Task: estimate the PBEsol result for LaRuSi3 in I4mm.
Answer: resistivity ρ at 300 K 23.3 μΩ-cm